Simulation summary

compound  space group  case  method  remark  result
unsupported 8-cation-layer (011) slab cleaved from ferroelectric o-ZrO2 (Pca21)  -  polarization along c, H2O adsorbed on both sides, 2 per side per 38 Å² surface cell  r2SCAN+rVV10  not checked against measurements; it may have no barrier to the lower form; only metastable  separation of cation layers 7 and 8 (layer 1 at the face with positive polarization charge) 1.637 Å
amorphous HfO2 with 6.7 OH per nm²  -  reaction triazole → C2H2N3* + H* (by N-H scission; triazole = 1,2,4-triazole), 1.19 nm² cell  r2SCAN+rVV10  one patch of a glass that a learned potential made  dTS(H–O) of the bond formed in the reaction 1.19 Å; dTS(N–Hf) of the bond formed in the reaction 2.37 Å; N–H separation at the saddle point for the bond that breaks 1.31 Å; minimum possible magnitude of the transition state's imaginary frequency 633 1/cm
an isolated pair of neutral In and Tl atoms  -  lowest electronic state found, relative to the separate atoms  scalar-relativistic ωB97M-V  not checked against measurements; lacks spin-orbit coupling, which matters here  interatomic potential energy U(r) at r = 2 Å 4.165 eV; interatomic potential energy U(r) at r = 2.2 Å 1.155 eV; interatomic potential energy U(r) at r = 2.4 Å -0.152 eV; interatomic potential energy U(r) at r = 2.6 Å -0.656 eV
Al_Ga with added H near the a-Al2O3/a-InGaZnO4 interface  -  at a depth of 0.4 Å in amorphous InGaZnO4 from interface 1  DFT-HSE06  one site in one model  total spin magnetisation in charge state +1 0.00 Bohr magnetons
aqueous-phase scission of the germanium–silicon bond in GeH2(SiH3)-SiH3 (a molecular model for SiGe) by the OH⁻ ion  -  3 additional explicit water molecules, 1 M etchant, direct pathway without adduct formation  DLPNO-CCSD(T)/CBS//B3LYP-D4 plus ωB97M-V/SMD solvation  this method missed its lab check; ωB97M-V's barriers for Ge and SiGe are far above those from measured etch rates  Gibbs free energy barrier at 25 °C (largest rise from the reactants or any preceding minimum) 127.1 kJ mol⁻¹; log10(k_Eyring/s⁻¹) per bond at 25 °C with 1 mol/L etchant -9.5
bare Ru(0001)  -  reaction HfCp(NMe2)3 → Hf(C5H5)(NMe2)2* + NMe2* (HfCp(NMe2)3 = (cyclopentadienyl)tris(dimethylamido)hafnium) at a full inhibitor layer of butylamine (bound by BuNH2 → C4H10N* + ½ H2; 2.5 per nm²), 1.57 nm² cell  optB88-vdW//r2SCAN+rVV10  not checked against measurements; the inhibitors move aside, over an unknown barrier  energy of the adsorbed products relative to the separated reactants 0.11 eV
Al  Fm-3m  cleavage along a (111) plane doped with Ir at Al sites, 1 Ir per 4 primitive in-plane unit cells (planar density 3.63 × 10¹⁴ cm⁻²), electrically neutral cell, cleaved between layers initially 2.30 Å apart, Ir on the relaxed fracture surface  DFT-r2SCAN  -  workfunction (of the face with Ir) 4.28 eV
amorphous multicomponent oxide with In, Ga and Zn cations in a mole ratio of 4:2:3  -  O atom (bonded to 3 In; 2.62 Å from the defect) at an O vacancy holding one H (charge +1; as H on metal; the missing O was bonded to 2 In and 2 Ga; nearest metals Ga at 1.8 Å, Ga at 2.1 Å, In at 2.5 Å, In at 2.5 Å and Zn at 3.2 Å)  DFT-r2SCAN  not checked against measurements; a learned potential made the glass; without the cell's charged background, about 0.2 eV higher per unit of positive charge; with the core hole its sign may differ  O 1s binding energy shift in the initial-state approximation, relative to the O mean in the pristine film 0.00 eV; initial-state contribution to the O 1s binding energy shift, referenced to the same atom with no defect present 0.08 eV